Compound, Symmetry, Case, Theory, Remark, Result
Li₂CoTiO₄, #12, -, hybrid DFT (HSE06), -, largest spin moment on one atom 2.606 μB
1T-TiSe2, P-3m1, "La substituting for Ti, 1 in 9", rev-vdW-DF2, -, density of states within about 0.4 eV of the Fermi level 0.339 states/eV per atom
zinc-blende CdS (110), -, 12.4 Å film, DFT-LDA, doubtful: it includes the strain energy of another functional's geometry, surface energy 0.5 J/m²
In2GaPAs2, Imm2, "(010) surface, 4.2 Å film", PBE+D3, -, ionization potential 4.8 eV
Mg₁₄HfSn, #38, "neutral Mg monovacancy (site 7 of 7), 32-atom cell, from the pure elements", DFT (PBE), -, defect formation energy 1.1 eV
Ta2VC3, Immm, "(010) surface, 4.4 Å film", DFT (PBE), -, density of states within about 0.2 eV of the Fermi level 0.410 states/eV per atom
Zn₂STe, #156, -, PET-OMat-S (machine-learned potential), -, energy of formation -0.6 eV per atom
γ-TiCu, P4/nmm, "(100) surface, 9.4 Å film", DFT (PBE), -, surface energy 2.0 J/m²
SrCu₂Ga (112̄0), #166, 6.3 Å film, DFT (r2SCAN), doubtful: it includes the strain energy of another functional's geometry, surface energy 1.0 J/m²
Sc2MgO4, Fd-3m, -, hybrid DFT (HSE06), -, theoretical widest gap near the Fermi level 5.743 eV; theoretical gap between filled and empty levels 5.743 eV
Janus SnSSe, -, "isolated sheet, 3 layers", HSE06@PBE, doubtful, ionization potential 6.1 eV
In₃Cu₅O₄ (100), #3, 9.0 Å film, SevenNet-0 (machine-learned potential), -, surface energy 0.3 J/m²
VMoN₂ (101̄0), #164, 9.7 Å film, DFT-LDA, -, surface energy 2.7 J/m²
Sc₃InN₄, #47, "C-on-N substitution (site 3 of 5), 1 in 16", SCAN, "doubtful: the moment doesn't fit the electron count, so bands are partly filled on this k-mesh", theoretical gap between filled and empty levels 0.000 eV
SnSiC₂, #156, -, PBE0@PBE, -, theoretical widest gap near the Fermi level 2.634 eV; theoretical gap between filled and empty levels 2.634 eV
CdPbSTe (112̄0), #160, 8.4 Å film, DFT (r2SCAN), -, mean distance to the nearest neighbour 2.655 Å; distance between the film's outermost nuclei 7.679 Å; shortest distance between two atoms 2.540 Å
FeB-type HfSi, Pnma, -, optB88-vdW, -, theoretical band gap 0.0 eV
rhombohedral BaTiO3, R3m, "N substituting for O, 8.33% N", DFT (PBEsol), -, net spin moment of the cell 1 μB; largest spin moment on one atom 0.532 μB
D023 TiAl₃ (100), -, 9.7 Å film, DFT (PBE), -, work function 4.3 eV
In₂SeS, #186, "isolated sheet, 3 layers", r2SCAN+D3(BJ), -, theoretical smallest direct gap 1.403 eV
SnSi₃Ge₄, #215, -, PET-OMAD-S (machine-learned potential), -, energy of mixing from SiGe and SnGe in the F-43m structure 33.86 meV/atom
MgZnHF₃, #63, -, DFT (PBE), -, hole mass (harmonic mean over directions) 2.165 m_e
WMoPt₂, #25, -, r2SCAN+rVV10, -, density of states within about 0.4 eV of the Fermi level 0.590 states/eV per atom
InGa₃Al₄O₁₂, #146, -, AM05, doubtful: it includes the strain energy of another functional's geometry, energy of mixing from GaAlO3 and InAlO3 in the R3c structure 15.04 meV/atom